Computed values

r2SCAN+rVV10 run on HO2 adsorbed on the α-cristobalite SiO2 (101) surface (4.9 single silanols nm⁻²), adsorbed without dissociation, 0.61/nm² finished: E_def(surface) = 0.20 eV, adsorbate contribution to the deformation energy = 0.03 eV, adsorbate-slab interaction energy, excluding deformation energies = -0.99 eV, E_c^nl contribution to E_ads = -0.10 eV, change in vibrational zero-point energy (ZPE) due to adsorption = 0.07 eV, maximum harmonic frequency of the adsorbate = 2981 cm⁻¹
r2SCAN+rVV10 run on SiMe3Cl adsorbed on Si(100)-(2×1), with one Cl on each dimer atom, adsorbed without dissociation, 0.85/nm² finished: E_def(surface) = 0.00 eV, adsorbate contribution to the deformation energy = 0.00 eV, adsorbate-slab interaction energy, excluding deformation energies = -0.30 eV, E_c^nl contribution to E_ads = -0.22 eV